When Cr2CoRu (space group Pmmm) is calculated with DFT (r2SCAN), the absorption cross section per unit volume of a small sphere in water from 400 to 700 nm is 9.3 μm²/μm³ and the absorption cross section per unit volume of a small sphere in water from 700 to 1350 nm is 4.3 μm²/μm³.

When Mg2Ni2AuZn5 (space group P4/mbm) is calculated with DFT (r2SCAN), the absorption cross section per unit volume of a small sphere in water from 400 to 700 nm is 15 μm²/μm³ and the absorption cross section per unit volume of a small sphere in water from 700 to 1350 nm is 3.4 μm²/μm³.

When MgIn5Se8 (space group F-43m) is calculated with r2SCAN+rVV10, the absorption cross section per unit volume of a small sphere in water from 400 to 700 nm is 2.5 μm²/μm³ and the absorption cross section per unit volume of a small sphere in water from 700 to 1350 nm is 4.9 μm²/μm³.

When Pt5Sn (space group C2/m) is calculated with DFT (r2SCAN), the absorption cross section per unit volume of a small sphere in water from 400 to 700 nm is 16 μm²/μm³ and the absorption cross section per unit volume of a small sphere in water from 700 to 1350 nm is 3.5 μm²/μm³.

When Ni2Al9 (space group P2_1/c) is calculated with DFT (r2SCAN), the absorption cross section per unit volume of a small sphere in water from 400 to 700 nm is 7.5 μm²/μm³ and the absorption cross section per unit volume of a small sphere in water from 700 to 1350 nm is 2.6 μm²/μm³.

When Y4Sc (space group I4/mmm) is calculated with DFT (r2SCAN), the absorption cross section per unit volume of a small sphere in water from 400 to 700 nm is 22 μm²/μm³ and the absorption cross section per unit volume of a small sphere in water from 700 to 1350 nm is 6.3 μm²/μm³.

When BaRh2Ga3 (space group Cmcm) is calculated with DFT (r2SCAN), the absorption cross section per unit volume of a small sphere in water from 400 to 700 nm is 23 μm²/μm³ and the absorption cross section per unit volume of a small sphere in water from 700 to 1350 nm is 5.7 μm²/μm³.

When RhCuB (space group Fdd2) is calculated with DFT (r2SCAN), the absorption cross section per unit volume of a small sphere in water from 400 to 700 nm is 14 μm²/μm³ and the absorption cross section per unit volume of a small sphere in water from 700 to 1350 nm is 5.6 μm²/μm³.